DFT results

r2SCAN on r2SCAN+rVV10 geometries predicts that substitutional La on the Hf site with a paired O vacancy at the 180° domain boundary on the (100) plane in polar Pca2₁ HfO₂ (X_2^- mode keeps its sign across the DW, polar layers unshifted, q = +1, pair at (0, 0, 0) and (0.25, -0.25, -0.25) in the nonpolar reference cell, O_3c site, 1 pair/51 Å² of DW) (remark: not checked against measurements; uncorrected for its images' field, which can attract the wall) has a size of its energy difference between the two domains of 0.872 eV. r2SCAN on r2SCAN+rVV10 geometries gives V_O at the 180° domain wall parallel to (010) in the polar orthorhombic Pca2₁ phase of Hf₀.₅Zr₀.₅O₂ (unchanged tetragonal pattern, no offset of the polar layers, alternating (001) cation layers, defect of charge +2 at (0.25, 0.25, 0.25) in the nonpolar parent's unit cell, 4-coordinated O site, one defect per 53 Å² of domain wall) (remark: not checked against measurements; uncorrected for its images' field, which can attract the wall) a size of its energy difference between the two domains of 0.073 eV. r2SCAN+rVV10 gives V_O at the 180° domain wall parallel to (100) in the polar orthorhombic Pca2₁ phase of HfO₂ (with the tetragonal pattern reversed and the polar layers in register, charge +1, defect at (0.25, 0.75, 0.25) of the non-polar parent's cell, 3-fold O site, one defect per 51 Å² of wall) (remark: not checked against measurements; uncorrected for its images' field, which can attract the wall) a size of its energy difference between the two domains of 0.000 eV. r2SCAN on r2SCAN+rVV10 geometries predicts that yttrium substituted on the hafnium site at the 180° domain wall on (010) in ferroelectric Pca2_1 Hf₀.₅Zr₀.₅O₂ (cation-ordered (planes alternating along c), tetragonal pattern and polar-layer alignment preserved, q = -1 defect at (0, 0, 0) referred to the nonpolar parent cell, 53 Å² of boundary per defect) (remark: not checked against measurements; uncorrected for its images' field, which can attract the wall) has a size of its energy difference between the two domains of 0.000 eV. r2SCAN+rVV10 predicts that substitutional Al on the Hf site with a paired O vacancy at the 180° domain boundary on the (010) plane in polar Pca2₁ HfO₂ (X_2^- mode keeps its sign across the DW, polar layers unshifted, q = +1, pair at (0, 0, 0) and (0.25, -0.25, 0.25) in the nonpolar reference cell, O_3c site, 1 pair/53 Å² of DW) (remark: not checked against measurements; the defect partly reverses its neighbours; uncorrected for its images' field, which can attract the wall) has a size of its energy difference between the two domains of 0.695 eV. r2SCAN+rVV10 predicts that substitutional Y on the Hf site with a paired O vacancy at the 180° domain boundary on the (010) plane in polar Pca2₁ HfO₂ (sign change of the tetragonal order parameter at a locally Pbca wall, polar sheets in register, charge +1 defect at (x, y, z) = (0, 0, 0) and (-0.25, -0.25, 0.25) of the nonpolar parent cell, 3-fold O site, one such defect every 53 Å² of wall) (remark: not checked against measurements; uncorrected for its images' field, which can attract the wall; the defect changes its form as the wall passes) has a size of its energy difference between the two domains of 0.000 eV. PBEsol on r2SCAN+rVV10 geometries gives substitutional Al on the Zr site with a paired O vacancy at the 180° domain boundary on the (100) plane in polar Pca2₁ ZrO₂ (with the tetragonal pattern reversed and the polar layers in register, charge +1, defect at (0, 0, 0) and (0.25, -0.25, -0.25) of the non-polar parent's cell, 3-fold O site, one defect per 51 Å² of wall) (remark: not checked against measurements; the defect partly reverses its neighbours; the defect changes its form as the wall passes; uncorrected for its images' field, which can attract the wall) a size of its energy difference between the two domains of 0.361 eV. LDA on r2SCAN+rVV10 geometries gives substitutional Y on the Zr site with a paired O vacancy at the 180° domain boundary on the (010) plane in polar Pca2₁ ZrO₂ (X_2^- mode keeps its sign across the DW, polar layers unshifted, q = +1, pair at (0, 0, 0) and (-0.25, -0.25, -0.25) in the nonpolar reference cell, O_3c site, 1 pair/54 Å² of DW) (remark: not checked against measurements; the defect's form is only metastable; uncorrected for its images' field, which can attract the wall) a size of its energy difference between the two domains of 0.087 eV. r2SCAN+rVV10 gives the Si-for-Hf substitution at a (011)-plane 90° domain wall with head-to-tail polarization in the Pca2_1 phase of HfO₂ (defect on the (0.5, 0.5, 0) site of the non-polar parent cell, charge state 0, twinned by (a,c,b) so that b and c interchange, 74 Å² of domain-wall area per defect) (remark: not checked against measurements) a size of its energy difference between the two domains of 0.007 eV. r2SCAN on r2SCAN+rVV10 geometries predicts that La in place of Hf paired with a vacancy of O at the 180° domain wall on (100) in polar orthorhombic (Pca21) Hf0.5Zr0.5O2 (with the tetragonal pattern reversed and the polar layers in register, cations ordered in planes that alternate along c, charge +1, defect at (0, 0, 0) and (0.25, -0.25, -0.25) of the non-polar parent's cell, 3-fold O site, one defect per 51 Å² of wall) (remark: not checked against measurements; the defect partly reverses its neighbours; the defect changes its form as the wall passes; uncorrected for its images' field, which can attract the wall) has a size of its energy difference between the two domains of 0.201 eV. r2SCAN on r2SCAN+rVV10 geometries predicts that silicon substituted on the hafnium site at the 180° domain wall on (010) in ferroelectric Pca2_1 Hf₀.₅Zr₀.₅O₂ (with the tetragonal pattern kept and the polar layers in register, cations ordered in planes that alternate along c, at +1% biaxial strain across the polar axis, charge 0, defect at (0, 0, 0) of the non-polar parent's cell, one defect per 53 Å² of wall) (remark: not checked against measurements; the defect partly reverses its neighbours) has a size of its energy difference between the two domains of 0.001 eV.